* amorphous SiO2 with 1.4 free OH per nm², etch step (*O)SiF3 + HF(g) + HF(g) → *OH + HF(g) + SiF4(g) (HF breaking the last Si-O back bond, with a second HF as the proton's relay; once the site has reacted with 2 HF), at the Si that starts bonded to F at 1.56, F at 1.57, F at 1.58 and O at 1.59 Å, whose 1.59 Å bond breaks, 1.45 nm² cell: rev-vdW-DF2//r²SCAN+rVV10 (remark: r2SCAN+rVV10 missed its lab check on barriers; a higher saddle may lie on the way; one patch of a glass that a learned potential made; one site of one small amorphous model; the surface is metastable, as it has a lower form) E$_{act}$ (adsorbed reactants → TS) 0.99 eV, transition state energy E$_{TS}$ referenced to the free reactants -0.13 eV, reverse barrier height measured from the adsorbed product state 0.65 eV, overall activation energy (maximum energy rise from any state to any later state, desorption included) 1.16 eV
* gas-phase dissociative ionization e⁻ + Ni(OH)(dmamp) → Ni(OH) + dmamp⁺ (rearranged) + 2 e⁻, dmamp: 1-dimethylamino-2-methyl-2-propoxo: PBE0-D3(BJ)//ωB97X-D3(BJ) (remark: not checked against measurements) thermochemical threshold E$_{th}$(0 K) 9.17 eV
* InP, Sn–vacancy complex (Sn$_\text{In}$–v$_\text{In}$), lowest-energy configuration for each charge state: DD-r²SCAN lowest diagonal component of the elastic dipole tensor in its principal axes, for charge state -1 and a Fermi level at the valence band edge (positive if it swells the crystal) -9.6 eV, middle eigenvalue of the elastic dipole tensor, charge state -1, E$_F$ at the valence band maximum (positive for lattice expansion) -6.2 eV, largest principal value of the elastic dipole tensor in charge state -1 with the Fermi level at the VBM (positive for lattice expansion) -5.6 eV
* pristine Mo(110), surface Mo atom (bonded to 10 Mo, and to 2 C and Mg of the adsorbate; 0.1 Å above the adsorbate-free surface's top heavy atom; one of 2 alike) beside intact adsorbed MgCp2, adsorbed at an areal density of 0.89/nm²: r²SCAN+rVV10 (remark: partly dissociated, with a bond stretched by over 18%) smallest bonded Mo–Mo distance 2.68 Å, longest Mo–Mo bond length 3.25 Å, length of the shortest molybdenum–carbon bond to the adsorbate 2.44 Å, maximum Mo–C bond distance to the adsorbate 2.55 Å, length of the Mo-Mg bond to the adsorbed species 2.97 Å
* Ru in Fm$\bar{3}$m, fully relaxed (001)[100] shear deformation: r²SCAN (remark: not checked against measurements; approximate; only a few wavevectors were tested) ideal strength (true stress, limited by phonon instability) 14.5 GPa, engineering shear strain at the onset of instability 5.7 %
* reaction Ni(tmeda)Cl2(g) + 2/7 O2(g) → Ni(s) + 6/7 tmeda(g) + 2/7 HCN(g) + 4/7 CO(g) + 2 HCl(g), tmeda: tetramethylethylenediamine: optB88-vdW//rev-vdW-DF2 (remark: this method missed its lab check, putting depositions too far uphill) electronic energy of reaction 1.04 eV, Gibbs reaction energy at 200 °C, all gases at 1 bar each -1.16 eV, Gibbs reaction energy at 300 °C, all gases at 1 bar each -1.55 eV, Gibbs reaction energy at 400 °C, all gases at 1 bar each -1.94 eV
* zinc-blende SiGe, Mn replacing Si, an ordered alloy, charge 0, spin 3/2, about C3v symmetry, nucleus: Si with 4 Ge at 2.38 to 2.40 Å, 3.92 Å from the atom with the most spin, mean of 3 alike: r²SCAN on HSE06 geometries (remark: may be spin-contaminated; sensitive to the k-mesh) net spin within the atom's Voronoi cell 0.001 electrons
* interstitial Mn in amorphous Si$_2$N$_2$O, total charge 0, sample mean over the set of cells: r²SCAN+rVV10 on r²SCAN geometries (remark: not checked against measurements; a learned potential made the glass; charge or spin leaves the guest in some cells; an electronic state is unsure; the guest binds to a flaw of the glass in some cells; the glass settles at the lowest site, which raises the barrier) migration barrier over 10 Å from the lowest-energy site 3.01 eV
* IrAl in Pm-3m, interstitial He, under 1 bar of He, if no compound forms: r²SCAN (remark: not checked against measurements; the real crystal is probably full of vacancies, unlike this ideal one) log₁₀ c$_{eq}$ (dissolved He atoms per host atom, T = 100 °C) -86.7, log₁₀ c$_{eq}$ (dissolved He atoms per host atom, T = 400 °C) -50.7, log₁₀ c$_{eq}$ (dissolved He atoms per host atom, T = 800 °C) -34.0
* rutile TiO$_2$ in P4$_2$/mnm, Ru replacing Ti, charge +3, spin 1/2, about Cs symmetry, nucleus: Ti with 6 O at 1.88 to 2.14 Å, 3.68 Å from the atom with the most spin, mean of 4 alike: r²SCAN on HSE06 geometries (remark: hardly checked against measurements for such a metal; in a test radical the isotropic part was over 25% off the all-electron value) isotropic part of the ⁴⁷Ti hyperfine tensor -2.22 MHz, ⁴⁷Ti anisotropic hyperfine coupling b (A∥ = a + 2b) -0.31 MHz
* α-SnO in P4/nmm, In–N complex (In$_\text{Sn}$–N$_\text{O}$), charge -1, Cs symmetry, local vibrational mode: the 2nd highest of 2, mainly a stretch of Sn-N: RPBE at r²SCAN's lattice (remark: its lab check passed, but had no case like this; may lie within the host's longitudinal optical band) harm. freq. 543 1/cm
* Ge at the coincidence interface of Mo(110) with N-terminated TiN(111), most stable site, one solute atom per 0.98 nm², matched at 14:13 surface cells, rotated by 0.8°, TiN strained by 0.2% and -2.7%: r²SCAN (remark: an idealized interface, with no sites tried inside the TiN) solute-to-nearest-Mo distance for the Ge solute 2.66 Å, net Bader charge of the Ge solute -0.59 e, Voronoi atomic volume of segregated Ge 16.2 Å3
* a single Al adatom at an A step (with a square microfacet), with W in every second site of its edge, of Al(111): transition-state theory on RPBE with PBEsol's prefactor (remark: the same calculation in r2SCAN+rVV10 missed its lab check on barriers; the adatom is metastable, as it's lower once it enters or rearranges the surface; probably depends on the cell's size; the added element's arrangement is assumed; only a scale, as the barrier is under 3 kT) frequency per pathway of exchange descent at the step edge at 25 °C 2.1e+12 s⁻¹, frequency per pathway of exchange descent at the step edge at 100 °C 2.3e+12 s⁻¹, frequency per pathway of exchange descent at the step edge at 250 °C 2.5e+12 s⁻¹, frequency per pathway of exchange descent at the step edge at 400 °C 2.7e+12 s⁻¹
* gas-phase ligand exchange NbH3Cp2 + SiH2Cl2 → NbH2Cp2Cl + SiH3Cl: ωB97X-D3(BJ) length of the new niobium–chlorine bond in the first reaction product 2.50 Å, Nb–Cl Mayer bond order in the first product (new bond) 0.84, Nb Hirshfeld charge (first product) 0.50 e, length of the newly formed Si–H bond in the second product 1.48 Å, Si–H Mayer bond order in the second product (new bond) 0.95, Hirshfeld charge on Si in the second product 0.34 e
* exchange reaction TiF$_4$(g) + SnCl$_4$(g) → TiClF$_3$(g) + SnCl$_3$F(g): PW6B95-D3(BJ)//ωB97X-D3(BJ) (remark: not checked against measurements) 298 K enthalpy of the transition structure for elementary step 1 of 2 on the singlet PES relative to infinitely separated reactants 27.3 kJ mol⁻¹
* bare tetragonal SrTiO3(001), SrO-ended, ordered monolayer of C6H6O (R-OH → RO* + H*, R = phenyl, H* on a surface anion), grafting density 2.2 molecules/nm², 2 per simulation cell: optB88-vdW on rev-vdW-DF2 geometries (remark: this kind of calculation missed its lab check; such changes were mostly too negative) change in work function after coating, taken as the vacuum-level step with band bending neglected 1.70 eV
* SiH$_3$Cl(ad) → SiH$_2$Cl(ad) + H(ad) on RuSi(110) (CsCl prototype, Ru/Si-terminated) with TMM precoverage 2.1 nm⁻², 0.97 nm² cell, tmm: trimethylenemethane: rev-vdW-DF2 (remark: this method missed its lab check on clean surfaces' barriers) reverse activation barrier from the separately adsorbed products 0.47 eV, transition-state energy relative to the gas-phase reactant -1.45 eV
* amorphous In-Ga oxide (In:Ga = 3:1), O atom (neighbours Ga at 1.91 Å (which has 4 O), In at 2.25 Å (5 O), In at 2.26 Å (5 O), In at 2.53 Å (6 O); 3.18 Å from the defect) at an O vacancy (charge +2; the missing O was bonded to 2 In and 2 Ga; nearest metals Ga at 2.3 Å, In at 2.3 Å, Ga at 2.4 Å, In at 2.6 Å and Ga at 3.4 Å): r²SCAN with half a core hole (remark: such values missed their lab check; a learned potential made the glass; includes a lasting rearrangement of the glass) O K-edge onset energy relative to that of the same atom in the defect-free cell 0.53 eV, defect-induced shift of the same atom's O K-edge absorption centroid -0.18 eV
* HfZrO4 in Pc, Al on Zr's site next to La on Zr's site, polar orthorhombic phase, Hf and Zr in alternate (001) planes, charge -1, spin 1/2, about C1 symmetry, nucleus: La with 8 O at 2.31 to 2.90 Å, part of the defect, 4.48 Å from the atom with the most spin: HSE06 (remark: this charge is never the stable one) net spin within the atom's Voronoi cell 0.017 electrons, s contribution to the site's PAW-sphere spin magnetisation 0.002 electrons, N$_p$↑ − N$_p$↓ in the atom's PAW sphere 0.009 electrons, atomic d spin population ρ$_d$ (PAW sphere) 0.003 electrons, atomic f spin population ρ$_f$ (PAW sphere) 0.003 electrons
* Zr in place of one W atom in the top plane of the W(110) surface: rev-vdW-DF2 (remark: this method missed its lab check on pure metals) formation energy of substitutional Zr on the W site (referenced to the elemental solids) -1.24 eV, segregation energy relative to the equivalent site 4.4 Å below the surface (negative if this site is favored) -1.16 eV
* bilayer of GaSe-type GaInS2 (S-Ga-In-S from the bottom) on GaSe midway between AbbA BaaB and AbbA CbbC stacking, stacking notation starts at the bottom, capitals mark anions, common in-plane lattice imposed on the layers: optB86b-vdW (remark: not checked against measurements; sensitive to the choice of valence shells) energy difference from the AbbA BaaB stacking 13.56 meV per unit cell, interlayer spacing d (between the facing atomic planes) 3.255 Å
* monoclinic HfO2(001) between Ti3AlC(001) electrodes, Al atom (bonded to 11 Ti at 2.81 to 2.97 Å; 3.1 Å from the defect's centre; 4.1 Å into the electrode from the electrode's other outer plane) at a Ti vacancy (4.1 Å into the electrode from the electrode's outer plane) in a stack: LAK ΔSCF on r²SCAN geometries (remark: atoms' shifts narrowly missed their lab check; one small model of the interface; the stack's own moments are left out; the frozen core made Al's shifts 12% off in test molecules) Al 2p binding energy shift with respect to the average peak position within the electrode without the defect -0.18 eV
* PtAl$_2$ in Fm$\bar{3}$m, vacancy-mediated Re diffusion, replacing aluminum, with an aluminum-site vacancy as its partner: r²SCAN (remark: a structure wasn't relaxed in its final electronic state) Bader charge on Re at the saddle point 0.01 e, m_Re at the TS 1.56 Bohr magnetons, saddle-point relaxation volume -2.0 Å3, closest Re-Pt contact in the saddle-point configuration 2.50 Å, closest Re-Al contact in the saddle-point configuration 2.67 Å
* amorphous Ga-Zn oxide (Ga:Zn = 5:1), Ga atom (bonded to 4 O; 3.89 Å from the defect) at interstitial H (charge -1; as H on metal; nearest metals Ga at 1.5 Å, Zn at 2.1 Å, Ga at 2.5 Å, Ga at 2.8 Å and Ga at 2.9 Å): LAK on r²SCAN geometries (remark: such values missed their lab check; a learned potential made the glass; usually not the lowest form at this charge; the sign means little, as η is near 1) ⁷¹Ga quadrupole coupling constant (C_Q) 21.1 MHz
* Si in Fd$\bar{3}$m, Ta_Si at a 60-degree perfect dislocation, Burgers vector 1/2⟨110⟩, line along ⟨110⟩, glide plane (111), core structure: glide set, with a 5/7 ring and its core atoms paired along the line, one defect per 15.4 Å of line: r²SCAN (remark: this method missed its lab check; the clean dislocation would itself be charged) segregation energy from the bulk (charge state 0) to the dislocation core (charge state +1), Fermi level at mid-gap, sign chosen so that positive means attraction 1.77 eV
* amorphous In-Ga-Zn oxide (In:Ga:Zn = 3:2:1), In atom (with a share of the trapped electrons; neighbours O at 2.17, 2.18, 2.18 and 2.33 Å; nearest metal Ga at 2.68 Å; 1.81 Å from the defect) at an O vacancy (charge 0; the missing O was bonded to 1 In, 2 Ga and 1 Zn; nearest metals Ga at 1.8 Å, In at 1.8 Å, Zn at 2.5 Å, Ga at 2.5 Å and Ga at 3.5 Å): HSE06 ΔSCF on r²SCAN geometries (remark: not checked against measurements; a learned potential made the glass) In 3d core-level shift (CLS) from the mean In binding energy in the pristine film -0.09 eV
* gas-phase dissociation VH(OEt)3⁻ → VH(OEt)2 + OEt⁻: ωB97M-V//ωB97X-D3(BJ) (remark: not checked against measurements) ΔE$_{diss}$(0 K) 3.28 eV
* zinc-blende SiC, Mg replacing Si, 3C polytype, charge +1, spin 3/2, about Td symmetry, nucleus: Mg with 4 C at 2.13 Å, part of the defect, 2.13 Å from the atom with the most spin: r²SCAN on HSE06 geometries (remark: the isotropic part lacks core polarization) isotropic hyperfine constant a(²⁵Mg) 6.67 MHz, anisotropic ²⁵Mg hyperfine coupling constant b (A∥ = a + 2b) 0.00 MHz
* zinc-blende ZnS in F-43m, Pb on Zn's site: HSE06 (remark: spin-orbit coupling matters here, and is left out; the host's gap may be too narrow) (2+/1+) CTL above the VBM 0.65 eV, (2+/1+) CTL below the CBM 2.73 eV, (1+/0) CTL above the VBM 1.20 eV, (1+/0) CTL below the CBM 2.18 eV
* one adsorbed nickel atom at a step with a triangular microfacet (B type) on the (111) surface of copper: r²SCAN+rVV10 energy at the lower step edge relative to the terrace -0.776 eV
* wurtzite GaN in P63mc, Mn on Ga's site next to interstitial N, charge 0, spin 5/2, about C1 symmetry, nucleus: Mn with 5 N at 1.89 to 2.07 Å, part of the defect and with the most spin: PBEsol on HSE06 geometries (remark: not checked against measurements; a state with opposed spins is lower; not HSE06's ground state; the sign means little, as η is near 1) e²Qq/h (⁵⁵Mn) -29.2 MHz
* CO adsorbed on bare tetragonal W2N(001), of the β-Mo2N type, coverage 0.68 per nm², intact: r²SCAN+rVV10 (remark: this method missed its lab check; the surface is metastable, as it has a lower form) E$_{ad}$ (negative values indicate attraction to the surface) -2.16 eV